First-principles data

* orthorhombic MgVO3 (space group Cmcm, orthorhombic): r2SCAN+U average Bader volume per Mg atom 5.0 Å³, average Bader volume per V atom 8.0 Å³, average Bader volume per O atom 17.9 Å³
* orthorhombic Ba2Ta2O7 (space group Cmcm, orthorhombic): DFT-r2SCAN average Bader volume per Ba atom 22.4 Å³, average Bader volume per Ta atom 9.4 Å³, average Bader volume per O atom 14.2 Å³
* tetragonal CrZnAl2 (space group I-4m2, tetragonal): DFT-r2SCAN average Bader volume per Cr atom 14.7 Å³, average Bader volume per Zn atom 17.0 Å³, average Bader volume per Al atom 13.2 Å³
* monoclinic Lu2NBr3 (space group C2/m, monoclinic): r2SCAN+rVV10 average Bader volume per Lu atom 13.8 Å³, average Bader volume per N atom 16.7 Å³, average Bader volume per Br atom 33.7 Å³
* cubic Ti3Mo (space group Fm-3m, cubic): DFT-r2SCAN average Bader volume per Ti atom 12.8 Å³, average Bader volume per Mo atom 27.6 Å³
* Cs4Ti3S14 (space group C2/c): r2SCAN+rVV10 average Bader volume per Cs atom 36.9 Å³, average Bader volume per Ti atom 8.9 Å³, average Bader volume per S atom 27.5 Å³
* orthorhombic In2SnSiP4 (space group Fmm2, orthorhombic): DFT-r2SCAN average Bader volume per In atom 20.9 Å³, average Bader volume per Sn atom 24.8 Å³, average Bader volume per Si atom 9.4 Å³, average Bader volume per P atom 28.2 Å³
* orthorhombic La3Cu11 (space group Immm, orthorhombic): DFT-r2SCAN average Bader volume per La atom 21.1 Å³, average Bader volume per Cu atom 15.7 Å³
* K3Na3N2O8 (space group Pbcn): DFT-r2SCAN average Bader volume per K atom 18.3 Å³, average Bader volume per Na atom 8.1 Å³, average Bader volume per N atom 4.1 Å³, average Bader volume per O atom 14.4 Å³
* trigonal CsYPuI6 (space group P312, trigonal): r2SCAN+U average Bader volume per Cs atom 42.1 Å³, average Bader volume per Y atom 16.3 Å³, average Bader volume per Pu atom 26.1 Å³, average Bader volume per I atom 55.9 Å³
* monoclinic Mg2Ir2Al3 (space group C2/m, monoclinic): DFT-r2SCAN average Bader volume per Mg atom 6.3 Å³, average Bader volume per Ir atom 38.9 Å³, average Bader volume per Al atom 9.5 Å³
* Lu2Fe3Si5 (space group P4/mnc): DFT-r2SCAN average Bader volume per Lu atom 13.4 Å³, average Bader volume per Fe atom 12.6 Å³, average Bader volume per Si atom 15.0 Å³
* Ca3Ga4Ge6 (space group C2/m): DFT-r2SCAN average Bader volume per Ca atom 14.3 Å³, average Bader volume per Ga atom 19.7 Å³, average Bader volume per Ge atom 25.8 Å³
* orthorhombic Rb2MgSn (space group Cmcm, orthorhombic): DFT-r2SCAN average Bader volume per Rb atom 35.3 Å³, average Bader volume per Mg atom 21.0 Å³, average Bader volume per Sn atom 81.7 Å³
* hexagonal ZrPtSn (space group P63mc, hexagonal): DFT-r2SCAN average Bader volume per Zr atom 15.0 Å³, average Bader volume per Pt atom 25.6 Å³, average Bader volume per Sn atom 21.1 Å³
* orthorhombic LiDyO2 (space group Pnma, orthorhombic): DFT-r2SCAN average Bader volume per Li atom 3.1 Å³, average Bader volume per Dy atom 13.6 Å³, average Bader volume per O atom 16.3 Å³